Ag in place of one Nb atom in the top plane of the Nb(110) surface by BEEF-vdW on rescaled rev-vdW-DF2 geometries (remark: the same calculation in rev-vdW-DF2 missed its lab check on pure metals) → substitution energy (Ag taken from solid Ag, Nb returned to solid Nb) -0.07 eV, segregation energy (from the like site 4.6 Å deep, negative if this site is favored) -0.75 eV